* gas-phase dissociative ionization e⁻ + GeMe3I → GeMe2I⁺ + CH3 + 2 e⁻: B2GP-PLYP-D3(BJ)//ωB97X-D3(BJ) (remark: not checked against measurements) thermochemical reaction threshold ΔE(0 K) 10.01 eV
* gas-phase dissociative ionization e⁻ + SiCpCl → SiCl⁺ + Cp + 2 e⁻: r2SCAN-D4//ωB97X-D3(BJ) (remark: not checked against measurements) thermochemical reaction threshold ΔE(0 K) 10.55 eV
* OH⁺ + WF$_{2}$ + 2e⁻ fragmentation channel of gas-phase WF$_{2}$(OH) under electron impact: r2SCAN-D4//ωB97X-D3(BJ) (remark: not checked against measurements; a ground state's spin is unsure) thermochemical reaction threshold ΔE(0 K) 17.73 eV
* H⁻ production by DEA to gas-phase HfH$_{3}$Cl with HfH$_{2}$Cl as the neutral fragment: B2GP-PLYP-D3(BJ)//ωB97X-D3(BJ) (remark: not checked against measurements) thermochemical reaction threshold ΔE(0 K) 2.77 eV
* the gas-phase dissociative ionization e⁻ + LaCl3(OMe2) → LaCl2(OMe2)⁺ + Cl + 2 e⁻: r2SCAN-D4//ωB97X-D3(BJ) (remark: not checked against measurements) thermochemical reaction threshold ΔE(0 K) 10.57 eV
* gas-phase dissociative electron attachment e⁻ + MoO2(Me-amd) → MoO(Me-amd) + O⁻, Me-amd: N,N'-dimethylacetamidinato: B2GP-PLYP-D3(BJ)//ωB97X-D3(BJ) (remark: not checked against measurements) thermochemical reaction threshold ΔE(0 K) 5.73 eV
* the gas-phase ion-pair formation e⁻ + GeH2Et2 → GeH2Et⁻ + C2H5⁺ + e⁻: ωB97M-V//ωB97X-D3(BJ) (remark: not checked against measurements) thermochemical reaction threshold ΔE(0 K) 9.69 eV
* gas-phase dissociative ionization e⁻ + HfCl3(SMe) → HfCl3⁺ + SMe + 2 e⁻: CCSD(T)//ωB97X-D3(BJ) (remark: not checked against measurements) thermochemical reaction threshold ΔE(0 K) 11.68 eV
* the gas-phase dissociative ionization e⁻ + BCl2(OSiH3) → BCl2 + SiH3O⁺ (rearranged) + 2 e⁻: ωB97M-V//ωB97X-D3(BJ) (remark: not checked against measurements) thermochemical reaction threshold ΔE(0 K) 12.59 eV
* gas-phase dissociative electron attachment e⁻ + Se(NMe2)(OH) → Se(NMe2)⁻ + OH: CCSD(T)//ωB97X-D3(BJ) (remark: not checked against measurements) thermochemical reaction threshold ΔE(0 K) 1.15 eV
* gas-phase dissociative ionization e⁻ + PH2(NEt2) → PH(NEt2) + H⁺ + 2 e⁻: ωB97M-V//ωB97X-D3(BJ) (remark: not checked against measurements) thermochemical reaction threshold ΔE(0 K) 16.56 eV
* gas-phase dissociative ionization e⁻ + SnH3(iPr) → SnH3⁺ + iPr + 2 e⁻: PBE0-D3(BJ)//ωB97X-D3(BJ) (remark: not checked against measurements) thermochemical reaction threshold ΔE(0 K) 10.07 eV
* gas-phase dissociative ionization e⁻ + HfCp2Cl → HfCpCl + Cp⁺ + 2 e⁻: PBE0-D3(BJ)//ωB97X-D3(BJ) (remark: not checked against measurements; a ground state's spin is unsure) thermochemical reaction threshold ΔE(0 K) 12.78 eV
* the gas-phase ion-pair formation e⁻ + GeF2(OH)2 → GeF2(OH)⁺ + OH⁻ + e⁻: CCSD(T)//ωB97X-D3(BJ) (remark: not checked against measurements) thermochemical reaction threshold ΔE(0 K) 11.95 eV
* CHClBr + I⁺ + 2e⁻ channel in the electron ionization of gas-phase CHClBrI: PBE0-D3(BJ)//ωB97X-D3(BJ) thermochemical reaction threshold ΔE(0 K) 12.19 eV
* gas-phase EI fragmentation TiF$_{2}$(OH)$_{2}$ + e⁻ → [TiF(OH)$_{2}$]⁺ + F + 2e⁻: PBE0-D3(BJ)//ωB97X-D3(BJ) (remark: not checked against measurements) thermochemical reaction threshold ΔE(0 K) 13.57 eV